With PBEsol, we obtain for trigonal MgHgZn$_{4}$S$_{6}$ in P3m1 a calculated widest gap near the Fermi level of 0.963 eV and a calculated gap between filled and empty levels of 0.963 eV.
Calculations on La substituting for Cd in Cd2Zn3O5 in Imm2 (1 in 6) with LDA (remark: doubtful: it includes the strain energy of another functional's geometry) yield a substitution energy of -4.74 eV.
Calculations on tetragonal ScNbSi in I4/mmm with SevenNet-0 (machine-learned potential) yield a formation energy of -0.70 eV/atom.
With HSE06, we obtain for hexagonal Sc$_{3}$Cu$_{4}$Si$_{2}$(10$\bar{1}$0) in P$\bar{6}$2m (16.4 Å thick) a work function of 3.48 eV.
Calculations on a 2D sheet of CuAsO$_{2}$ with r2SCAN yield a lattice constant a of 5.164 Å, a lattice constant b of 5.998 Å and a height between the outermost atoms of 1.549 Å.
With HISS, we obtain for delafossite RhPdO$_{2}$(10$\bar{1}$0) (4.4 Å thick) a density of states within about 0.2 eV of the Fermi level of 0.197 states/eV per atom.
With r2SCAN, we obtain for Mo replacing Nb in rhombohedral Zr$_{3}$NbC$_{2}$N$_{2}$ in R$\bar{3}$m (1/4 substitution) a lattice constant a of 3.243 Å, a lattice constant c of 31.70 Å, a mean distance from the doped site to its 6 nearest neighbours of 2.260 Å and a change in volume per atom of -0.563 %.
With PBEsol, we obtain for hexagonal Sc$_{4}$InAl(11$\bar{2}$0) in P$\bar{6}$m2 (7.4 Å thick) a surface energy of 1.34 J/m2.